First-principles data

When the initial uptake of tricarbonyl(cycloheptatriene)molybdenum after the inhibitor butanal (100 Pa; a full layer wherever it stays) on clean TiN(100) vs. a-Al2O3 with 7.2 OH/nm² (at 10 Pa precursor) is calculated with transition-state theory on optB88-vdW//r2SCAN+rVV10 (no better than guessing on published processes) (remark: r2SCAN+rVV10 missed its lab check on sticking probabilities; first steps on ideal surfaces, not a film's selectivity; one patch of a glass that a learned potential made; the slab has a lower form; this approach missed its lab check on selectivity; uptake on Al2O3 is rough; uptake on TiN(100) may be too low), the log10 of the uptake rate on TiN(100) over that on Al2O3 (150 °C) is -25.6, the log10 of the uptake rate on TiN(100) over that on Al2O3 (250 °C) is -20.9 and the log10 of the uptake rate on TiN(100) over that on Al2O3 (350 °C) is -17.7.